Simulation summary

Compound; Space group; System; Functional; Remark; Result
W_Hf defect near the interface between amorphous HfO₂ and the amorphous InGaZn₄O₇ beneath it; -; within a-HfO₂, 0.6 Å beyond interface 1, first shell of 5 O; TASK; "one site in one model; shallow levels aren't counted"; q for E_VBM ≤ EF ≤ E_CBM in a-InGaZn₄O₇ 2 e
gas-phase metathesis [CoCl₂(tmeda)] + AlH(CH₃)₂ → [CoHCl(tmeda)] + Al(CH₃)₂Cl; -; tmeda: tetramethylethylenediamine; collision-limit rate theory on ωB97M-V//ωB97X-D3(BJ); "not checked against measurements; no saddle was found, and the real rate may be far lower"; "common logarithm of an upper bound on the second-order rate coefficient in cm³ molecule⁻¹ s⁻¹ at 100 °C in the infinite-pressure limit -10.2; common logarithm of an upper bound on the second-order rate coefficient in cm³ molecule⁻¹ s⁻¹ at 200 °C in the infinite-pressure limit -9.9; common logarithm of an upper bound on the second-order rate coefficient in cm³ molecule⁻¹ s⁻¹ at 300 °C in the infinite-pressure limit -9.8; common logarithm of an upper bound on the second-order rate coefficient in cm³ molecule⁻¹ s⁻¹ at 400 °C in the infinite-pressure limit -9.7"
amorphous In-Ga-Zn oxide (In:Ga:Zn = 4:1:1); -; O atom (bonded to 3 In and 2 Zn at 2.18 to 2.34 Å), defect-free, quenched sample 6; r²SCAN; "such values missed their lab check; a learned potential made the glass; the sign means little, as η is near 1"; "electric quadrupole coupling constant C_Q of the O-17 nucleus -2.26 MHz; ηQ 0.91"
(101)-oriented α-cristobalite SiO₂ with 4.9 single surface silanol groups per square nanometer; -; "etch step (*CH2)2(*O)SiF + HF(g) + NH3(g) → (*CH2)2SiF2 + *OH + NH3(g) (HF breaking the Si-O back bond, with NH3 as the proton's relay; CH2 in place of two of the site's O neighbours), simulation cell of 1.63 nm²"; HSE06-D3(BJ)//r2SCAN+rVV10; "not checked against measurements; a better way to the gas may need less"; desorption energy of the gas-phase product 0.48 eV
ZrO₂ + 6.25 at.% Ba (cation basis), orthorhombic Pbca, antipolar, with 3.12% of O sites empty to balance the dopant charge; -; on a (111) polar-phase template at +2% epitaxial strain, in its own energetically favored orientation, one Zr₃₀Ba₂O₆₂ quasirandom configuration; PBEsol; "not checked against measurements; the polar phase is strongly distorted"; ΔE vs. polar Pca21 film -1.5 meV per formula unit
MeCp–SiI₃ bond breaking, cyclo[C(CH₃)(SiI₃)CHCHCHCH]* → (MeCp)* + SiI₃*, on Si-terminated HfSi (210) (lattice parameters b < c < a); -; -; optB88-vdW//rev-vdW-DF2; "the same calculation in rev-vdW-DF2 missed its lab check; an adsorbate has partly split; it probably has a faster way to split; further bonds break past the saddle"; reaction barrier measured from the adsorbed reactant 0.44 eV
ZrHfO₄; #65; Co_{Hf}; r²SCAN; -; "no. of unpaired e⁻ (charge +2) 3; no. of unpaired e⁻ (charge +1) 2; no. of unpaired e⁻ (charge 0) 1; no. of unpaired e⁻ (charge -2) 3; no. of unpaired e⁻ (charge -3) 2; Co site-projected magnetic moment inside the PAW augmentation sphere, defect charge +2 1.31 μ_B"
Mo₃Si; #223; Ga_{Mo}; r²SCAN; -; "q_Bader(Ga) 0.20 e; magnetic moment on the Ga atom 0 μ_B; V_rel 0.7 Å^3; nearest Ga–Mo separation 2.45 angstrom; nearest Ga–Si separation 2.73 angstrom"
Nb₂N; #162; vacancy-mediated migration of Sb, on the Nb sublattice, in a pair with one Nb vacancy; RPBE on r2SCAN geometries; "not checked against measurements; the host rearranges differently round the pair and the lone vacancy"; vacancy–solute binding energy, positive for attraction 1.33 eV
amorphous HfO₂ with one added Sr atom; -; net charge +2, Fermi energy at midgap, cell average over ground-state sites; r²SCAN; "not checked against measurements; a learned potential made the glass; the glass settled further in some cells"; "solution energy relative to bulk Sr -3.47 eV; dissolution energy with respect to a free Sr atom -5.30 eV"
amorphous indium-gallium oxide (2:1 In:Ga); -; O atom (bonded to 3 In and 1 Ga at 2.05 to 2.53 Å), melt-quench model no. 6, without defects; r²SCAN; "such values missed their lab check; a learned potential made the glass"; "electric quadrupole coupling constant C_Q of the O-17 nucleus 4.17 MHz; ηQ 0.47"
a shorted capacitor of polar (Pca21) Hf0.5Zr0.5O2 (001) between Ti-ended TiN(111) electrodes; -; 8 cation planes thick, ordered alloy, rock-salt TiN strained to fit the film, single domain, polarization counted from cubic fluorite, with Sn in place of all the outermost cations at its top interface, polarized toward the top interface; PBEsol on r2SCAN+rVV10 geometries; "not checked against measurements; an interface reacted; the reference film became distorted at an interface"; shift in the top-electrode electron injection barrier, referenced to the stoichiometric interface 1.29 eV
amorphous gallium-zinc oxide (5:1 Ga:Zn); -; nearest metal to an H on metal at interstitial H (charge -1); r2SCAN ΔSCF; "not checked against measurements; a learned potential made the glass; some sites include a lasting rearrangement of the glass; most sites probably have a lower form"; "Ga 2p XPS BE shift variability between sites where the probed atom is Ga (1 SD, n = 26) 0.28 eV; Zn 2p XPS BE shift variability between sites where the probed atom is Zn (1 SD, n = 6) 0.31 eV"
Al3Sc; Pm-3m; Sb on Al's site; RPBE on r2SCAN geometries; not checked against measurements; Sb impurity formation energy, referenced to bulk Sb and bulk Al 0.88 eV
m-HfO₂; -; Si_{Hf}-Si_{Hf} pair, spin state with total moment 0 μB for defect charge 0 and 1 μB for defect charge -1; DD-r2SCAN; "one charge is never the lowest (negative U); one vibration describes it poorly; the host also self-traps holes; such values missed their lab check"; FWHM at 0 K of the luminescence from hole capture by a centre of charge -1 0.45 eV
clean GaAs(110); -; "surface As atom (bonded to 3 Ga, and to B of the adsorbate; 0.2 Å below the adsorbate-free surface's top heavy atom) beside intact adsorbed BF3, adsorbate coverage of 0.74 per nm²"; r2SCAN ΔSCF on r2SCAN+rVV10 geometries; "its lab check passed, but had no case like this; its calibration, in a metal, may not carry over"; As 3d5/2 binding energy (referenced to the vacuum level of the adsorbate-free surface, calibrated to one measured line) 45.82 eV
a-InGaZnO (In:Ga:Zn = 2:1:2); -; "O atom (bonded to 2 In and 2 Zn; 3.07 Å from the defect) at an O vacancy with one H 3.5 Å away (charge -1; as H on metal; the missing O was bonded to 1 In, 1 Ga and 1 Zn; the metals nearest to the vacant site are Zn at 1.7 Å, In at 1.9 Å, In at 2.4 Å, Zn at 3.3 Å and In at 3.4 Å)"; r²SCAN; "not checked against measurements; a learned potential made the glass; it may ionize in a larger cell; metals trap two of the electrons, and in HSE06 such forms are almost never as stable as charge +1; without the cell's charged background, about 0.2 eV higher per unit of positive charge; with the core hole its sign may differ"; "ΔEB(O 1s, initial state) with respect to the pristine-film O average 0.28 eV; initial-state ΔBE(O 1s) vs. the same atom without the defect -0.18 eV"
zinc-blende InP; #216; Sc_{In}, lowest-energy configuration for each charge state; r²SCAN; -; triply degenerate eigenvalue of the elastic dipole tensor (q = 0, > 0 for dilatation of the crystal) 0.5 eV
InAs; F-43m; in hydrostatic tension; r²SCAN; not checked against measurements; "ideal strength under isotropic triaxial tension (first maximum of the Cauchy stress) 8.71 GPa; average engineering linear strain at the stress maximum 14 %; ideal strength normalized by the triaxial modulus 3B 0.051"
ZnO; #186; Zn vacancy at the perfect screw dislocation in the basal plane, Burgers vector 1/3⟨11-20⟩, line along ⟨11-20⟩, core structure: shuffle set, in the middle of a six-membered ring, one defect per 12.9 Å of line; dielectric-dependent r2SCAN hybrid on r2SCAN geometries; the same calculation in r2SCAN missed its lab check in Si; defect–dislocation interaction energy at defect charge q = -2, with attraction counted as positive 1.02 eV
Cu on Si's site near the interface of pseudomorphic Si0.75Ge0.25 on Si(001); -; 2.0 Å into the Si from interface 1, at a site bonded to 4 Si; HISS; one site in one model; "disproportionation energy U_eff for 2 D^q → D^(q+1) + D^(q−1), q = 0 0.45 eV; disproportionation energy U_eff for 2 D^q → D^(q+1) + D^(q−1), q = -1 0.46 eV; disproportionation energy U_eff for 2 D^q → D^(q+1) + D^(q−1), q = -2 0.50 eV"
bixbyite Y₂O₃; -; Si_{Y}, at the Y site with 6 O neighbors (average distance 2.28 Å), spin moment 1 μB in the +2 charge state and 0 μB in the +1 charge state; HSE06; "the carrier changes its orbital on the way; the host also self-traps holes; such barriers missed their lab check, and real ones can be far lower"; Marcus barrier for valence-band hole capture by the +1 charge state 0.05 eV
Si(110), with one H on each top Si atom; -; etch step (*Si)(*SiH)2SiF + HF(g) + NH3(g) → (*SiH)2SiF2 + *SiH + NH3(g) (HF breaking the Si-Si back bond, with NH3 as the proton's relay), 1.25 nm² cell; HSE06-D3(BJ)//r2SCAN+rVV10; "r2SCAN+rVV10 missed its lab check on barriers; the saddle may be that of another motion"; "forward barrier from the adsorbed state 1.25 eV; ΔE‡ measured from the separated reactants 0.32 eV; reverse barrier height measured from the adsorbed product state 1.30 eV; effective barrier (largest energy rise from an earlier to a later state along the pathway, including desorption) 1.25 eV"
C on O's site with added H near the interface of amorphous SiO2 on amorphous InGaZnO4 (model 2); -; 6.6 Å into the amorphous InGaZnO4 from interface 1; r²SCAN; "one site in one model; includes a wider rearrangement of the stack; an unsure charge correction; the passivant doesn't stay bonded at the defect; binding against interstitial H probably comes from the glass's unlike sites, not an attraction; its depth differs with its charge; not checked against measurements"; H dissociation energy to interstitial H 5.0 Å into a-InGaZnO₄, EF at mid-gap of a-InGaZnO₄ 0.47 eV